* Fe3CuAl4 [P1]: DFT-r2SCAN bulk modulus K 123 GPa
* CsNiAl2Si [P4/nmm]: r2SCAN+rVV10 bulk modulus K 30 GPa
* VWO5 [Pnma]: DFT-r2SCAN bulk modulus K 95 GPa
* ScZr3C2 [P-3m1]: DFT-r2SCAN bulk modulus K 118 GPa
* GaGeH3CO3 [P-1]: r2SCAN+D4 bulk modulus K 15 GPa
* W2IrN [P-6m2]: DFT-r2SCAN bulk modulus K 381 GPa
* ScAlSiTe [P-3m1]: r2SCAN+rVV10 bulk modulus K 42 GPa
* ZnAl31As31Po [R3m]: DFT-PBEsol bulk modulus K 71 GPa
* CsLuSc2Zr2N6 [P-3m1]: DFT-r2SCAN bulk modulus K 159 GPa
* Li3Ba3CuZnGe2SiS12 [P1]: DFT-r2SCAN bulk modulus K 43 GPa
* TaSiSb [P4/nmm]: DFT-r2SCAN bulk modulus K 147 GPa
* CeTh7O16 [Fm-3m]: DFT-r2SCAN bulk modulus K 198 GPa
* YNi4Ru [Cmmm]: DFT-r2SCAN bulk modulus K 158 GPa
* Se7S2 [C2]: r2SCAN+rVV10 bulk modulus K 20 GPa
* LiCuO2 [C2/m]: r2SCAN+U+rVV10 bulk modulus K 84 GPa
* Cu8NiIn7Te16 [P-4]: DFT-r2SCAN bulk modulus K 50 GPa
* LaCu4Al [Cmmm]: DFT-r2SCAN bulk modulus K 104 GPa
* ordered IrGa0.75Al0.25 [Im-3m]: DFT-r2SCAN bulk modulus K 249 GPa
* SrCa3Hf4O12 [Pmc21]: DFT-r2SCAN bulk modulus K 168 GPa
* CaY2HfSe6 [Pmn21]: r2SCAN+rVV10 bulk modulus K 73 GPa
* Ca5Mn2N6 [Pm]: DFT-r2SCAN bulk modulus K 75 GPa
* Cs2AuH2 [Cmce]: r2SCAN+rVV10 bulk modulus K 6 GPa
* YNiGa [Pnma]: DFT-r2SCAN bulk modulus K 99 GPa
* ordered Cs1.5Rb1.5Sr2NbO6 [C2/m]: r2SCAN+rVV10 bulk modulus K 77 GPa
* Pt5PbBi [I4/mmm]: DFT (LDA) bulk modulus K 195 GPa
* Na2MnPt9Si5 [C2]: DFT-r2SCAN bulk modulus K 120 GPa
* tetragonal TaRu: DFT-r2SCAN bulk modulus K 270 GPa
* Pd2In3 [P-3m1]: DFT-r2SCAN bulk modulus K 106 GPa
* Sc2Fe3Co [P-43m]: DFT-r2SCAN bulk modulus K 128 GPa
* Sc6MoO12 [R-3]: DFT-r2SCAN bulk modulus K 179 GPa
* Co7NiSi16 [Fm-3m]: DFT-r2SCAN bulk modulus K 196 GPa
* La2Ti3O9 [C2/m]: r2SCAN+rVV10 bulk modulus K 206 GPa